{"formula": "CH(O)CHCHCHCH ring adsorbed on Rh(211)", "xc": "rev-vdW-DF2", "remark": "this method missed its lab check", "energy of formation from H2O(g), CH4(g) and H2(g) [eV]": 4.48}